Calculated properties

Mn4Co8Al2SnSi [No. 12] by MACE-MPA-0 (machine-learned potential) => bulk modulus 177 GPa
TiVMo2N4 [P3m1], Sn substituting for V, 1 in 4 by r²SCAN (remark: doubtful: the cells may differ in a second way, such as a distortion that only some of them made, so their differences needn't come from the stated change) => density of states within about 0.4 eV of the Fermi level 0.415 states/eV per atom
HgZnSSe [Cm], Cl substituting for S (next to 1 Hg and 3 Zn), 1 in 9 by r2SCAN+SOC (remark: doubtful: it includes the strain energy of another functional's geometry) => substitution energy 0.55 eV
B-type lutetia, (100)-oriented surface, d_slab = 4.5 Å by GGA-PBEsol => ionization potential 5.14 eV